crystal & symmetry & case & method & remark & result \\
\hline
Hg4SnGeSe8 & No. 5 & +2.4% [010] uniaxial strain & GGA-PBE & - & energy relative to the unstrained structure 1.204 meV/atom; uniaxial tensile stress (negative in compression) 0.558 GPa \\
Fe2CoNi5 & No. 47 & under biaxial strain of -0.8% in the (100) plane & SevenNet-0 (machine-learned potential) & - & energy relative to the unstrained structure 0.730 meV/atom; average in-plane stress (σ_xx + σ_yy)/2 (tensile > 0) -1.272 GPa \\
YSc2InN4 & No. 139 & +6.75% [110]/[001] shear strain & AM05 & - & energy relative to the unstrained structure 22.50 meV/atom; shear stress σ_s 8.520 GPa \\
InAlB2N4 & No. 6 & under biaxial strain of +1% in the (010) plane & PET-OMat-S (machine-learned potential) & - & energy relative to the unstrained structure 2.726 meV/atom; average in-plane stress (σ_xx + σ_yy)/2 (tensile > 0) 4.087 GPa \\
HfGe2SiO8 & No. 6 & under biaxial strain of -0.8% in the (001) plane & SevenNet-0 (machine-learned potential) & - & energy relative to the unstrained structure 1.345 meV/atom; average in-plane stress (σ_xx + σ_yy)/2 (tensile > 0) -2.681 GPa \\
Co3NiSi8 & C2/m & +3% biaxial strain in the (100) plane, other dimensions held & PET-OMat-S (machine-learned potential) & - & energy relative to the unstrained structure 21.83 meV/atom; average in-plane stress (σ_xx + σ_yy)/2 (tensile > 0) 9.108 GPa \\
SiGe3 & No. 115 & biaxially strained by +3.6% in the (001) plane, cell otherwise fixed & SevenNet-l3i5 (machine-learned potential) & - & energy relative to the unstrained structure 27.57 meV/atom; average in-plane stress (σ_xx + σ_yy)/2 (tensile > 0) 4.934 GPa \\
Sb2S3 & R-3m & -0.5% biaxial strain in the (0001) plane & LDA (VWN) & doubtful: it includes the strain energy of another functional's geometry & energy relative to the unstrained structure -1.055 meV/atom \\
InAlO3 & No. 161 & under biaxial strain of +4.5% in the (0001) plane & SevenNet-l3i5 (machine-learned potential) & - & energy relative to the unstrained structure 52.99 meV/atom; average in-plane stress (σ_xx + σ_yy)/2 (tensile > 0) 16.81 GPa \\
spinel MgGa2O4 & Fd-3m & +4.5% biaxial strain in the (001) plane & GFN1-xTB (tight binding) & - & energy relative to the unstrained structure 9.879 meV/atom; average in-plane stress (σ_xx + σ_yy)/2 (tensile > 0) 2.920 GPa \\
InGaSeTe & No. 160 & under biaxial strain of -1.2% in the (0001) plane & PBE+D3(BJ) & - & energy relative to the unstrained structure 2.287 meV/atom; average in-plane stress (σ_xx + σ_yy)/2 (tensile > 0) -1.008 GPa \\
BST 50/50 & No. 123 & +3% [001] uniaxial strain & GGA-PBEsol & - & energy relative to the unstrained structure 8.321 meV/atom; uniaxial tensile stress (negative in compression) 7.182 GPa \\
hexagonal La2O2S & P-3m1 & +1.5% biaxial strain in the (0001) plane & MACE-MPA-0 (machine-learned potential) & - & energy relative to the unstrained structure 4.250 meV/atom; average in-plane stress (σ_xx + σ_yy)/2 (tensile > 0) 2.200 GPa \\
Cu4Zn4AsP3 & P-43m & +1.5% biaxial strain in the (001) plane & r²SCAN+rVV10 & doubtful & energy relative to the unstrained structure 1.918 meV/atom \\
TiO2(B) & C2/m & +3.6% uniaxial strain along [010] & GFN1-xTB (tight binding) & - & energy relative to the unstrained structure 6.591 meV/atom; uniaxial tensile stress (negative in compression) 5.358 GPa \\
Rb2Ni3S4 & Fmmm & -2.25% uniaxial strain along [010] & vdW-DF-cx & - & energy relative to the unstrained structure 2.241 meV/atom; uniaxial tensile stress (negative in compression) -1.558 GPa \\